Compound	Symmetry	Case	Functional	Remark	CBM effective mass [m₀]	experimental value
Ba3O9Ti2Zr	P4/mmm	applied [110]–[001] shear of +1.5%	r2SCAN meta-GGA	-	0.71	-
Pb2SSe	Pmm2	-	DFT (PBEsol)	-	0.12	-
MgCdSn2O6	R3	+4.5% uniaxial strain along [0001]	DFT (PBEsol)	-	0.22	-
NbO5Ta	Pm	-	BLYP	doubtful	0.54	-
InAlO3	P63/mmc	-	PBE+D3	-	0.26	-
Nb2O5	I4/mmm	-	DFT (PBE)	doubtful	0.38	Nb2O5 (α): electron mass = 4 m_e (oxygen-deficient, n-type, Seebeck effect)
HfO7Sc2Si	Cm	-	DFT (PBE)	-	2.25	-
BaSrMn2O6	P-6m2	+2.4% uniaxial strain along [1-100]	r2SCAN meta-GGA	not the ground state	0.96	-
BaCaO8W2	I-4	external pressure of 10 GPa	DFT (PBEsol)	-	2.08	-
GeSi3O8	P-4m2	at 3 GPa	rev-vdW-DF2	-	0.85	-
GeO6Si2	C222	(010) in-plane biaxial strain of +2%, no out-of-plane cell relaxation	DFT-LDA	-	0.54	-
O8Si3Ti	Cmmm	(100)-plane biaxial strain: -0.8%	DFT (PBEsol)	doubtful	1.78	-
MgNb2O6	Cmmm	-	DFT (PBE)	doubtful	1.04	-
LiAlSn2P4	I-4	-	DFT (PBE)	doubtful	0.23	-
GaY2BN4	P3m1	-	DFT (PBEsol)	-	0.16	-
I3PbTl	Pm-3m	-	DFT (PBEsol)	-	0.16	-
Ge5Si11	Pm	(001)-plane biaxial strain: -0.5%	GFN1-xTB (tight binding)	doubtful	0.33	-
Mg3O7Zr2	Cmc2_1	-	DFT (PBEsol)	-	2.67	-
HfO4Ti	P2_1/c	applied [001]–[010] shear of +4.5%	WC	-	0.97	-
As3Ga4P	Amm2	under uniaxial strain of +1.2% in the [100] direction	DFT (PBE)	-	0.03	GaP0.25As0.75 (alloy, F-43m): electron mass = 0.15 m_e (5.7e+18 carriers per cm³, 300 K, n-type, reflectivity and Faraday rotation)
BaSrZrTiO6	Pmmm	-	r2SCAN meta-GGA	-	0.66	-
S2Ti	I-42d	external pressure of 1.5 GPa	GFN1-xTB (tight binding)	doubtful: it relaxed to a cell whose proportions differ from the given one's by over 8%	2.50	S2Ti (C6, P-3m1): electron mass = 1.5 m_e (single crystal, 9e+20 carriers per cm³, 298 K, n-type, Ti-rich)
InSe	-	free-standing 2D crystal, +1.5% in-plane biaxial strain	PW91	-	0.17	-
O2PtZn	P4/nmm	(001)-plane biaxial strain: -0.75%	rev-vdW-DF2	doubtful	0.21	-
BiOBr	Pnma	-	DFT (PBEsol)	-	0.58	-
AuCl	-	sheet, -0.5% biaxial strain in its plane	WC	-	3.02	-
Ba2O9SrTi3	P4mm	(001)-plane biaxial strain: +2.4%	DFT (PBEsol)	-	0.59	-
BaO6SrZr2	Amm2	+1% strain along the [001] axis, no transverse cell relaxation	DFT-LDA	-	0.52	-
trigonal Se	-	under uniaxial strain of -1% in the [11-20] direction	PBE+D3(BJ)	doubtful: it relaxed to a cell whose proportions differ from the given one's by over 8%	0.09	-
GaO10Sb4V	Cm	(001)-plane biaxial strain: -1.6%	DFT-LDA	doubtful	3.19	-
WO3	P21/c	-	DFT (PBEsol)	-	0.66	-
Mg4TeSe3	R3m	-	DFT-LDA	-	0.17	-